crystal, system, theory, remark, "trap energy ET − EV for the +1/-1 transition, with respect to the Si₀.₇₅Ge₀.₂₅ valence band [eV]"
"interstitial H near the SiO₂/Si₀.₇₅Ge₀.₂₅(110) interface, with Si₀.₇₅Ge₀.₂₅ strained to match Si", "0.1 Å into the Si0.75Ge0.25 from interface 2, bonded to 1 O at charge +1, bonded to 1 Si at charge -1", TASK, one site in one model; its depth differs with its charge; the same calculation in HSE06 missed its lab check, 0.22